* Al1 N1, H interstitial, q = -1: HSE on-site force constant of H along the softest direction 6.7 eV/Å², on-site IFC of H (intermediate axis) 10.3 eV/Å², maximum principal value of the onsite force-constant tensor Φ$_{ii}$ of the hydrogen atom 10.3 eV/Å²